First-principles data

DFT-r2SCAN run on Li2MnS6Ti2 [C2/m] finished: energy above the convex hull = 12 meV per atom, energy of cohesion = 4.49 eV atom⁻¹, mass density = 3.01 g/cc